r2SCAN on HSE06 geometries run on wurtzite gallium(III) nitride, N-site vacancy, charge +2, spin 1/2, about C3v symmetry, nucleus: Ga with 3 N at 1.88 Å, 3.58 Å from the atom with the most spin (remark: this charge is never the stable one) finished: nuclear quadrupole coupling constant (NQCC) of gallium-69 = 90.5 MHz, atomic spin population (Voronoi partitioning) = 0.109 electrons
r2SCAN on HSE06 geometries run on rutile (titania), Ga-on-Ti substitution, charge +1, spin 1, about Cs symmetry, nucleus: Ga with 6 O at 1.93 to 2.02 Å, part of the defect, 2.02 Å from the atom with the most spin finished: nuclear quadrupole coupling constant (NQCC) of gallium-69 = 5.23 MHz, atomic spin population (Voronoi partitioning) = -0.013 electrons
DD-PBE0 on HSE06 geometries run on InGaZnO4 (indium gallium zinc oxide) [P2/m, no. 10], defect pair of F at an interstitial site and a Si-on-Ga substitution, Ga and Zn ordered in rows, charge +1, spin 1/2, about C1 symmetry, nucleus: Ga with 5 O at 1.87 to 2.13 Å, 3.58 Å from the atom with the most spin (remark: a lower, rearranged state exists) finished: nuclear quadrupole coupling constant (NQCC) of gallium-69 = 7.17 MHz, atomic spin population (Voronoi partitioning) = 0.002 electrons
PBEsol on HSE06 geometries run on β-gallia, Mg-on-Ga substitution, charge +1, spin 1, on the Ga site with 6 O at a mean 2.00 Å, about C1 symmetry, nucleus: Ga with 4 O at 1.81 to 1.90 Å, 4.58 Å from the atom with the most spin finished: nuclear quadrupole coupling constant (NQCC) of gallium-69 = 26.5 MHz, atomic spin population (Voronoi partitioning) = -0.003 electrons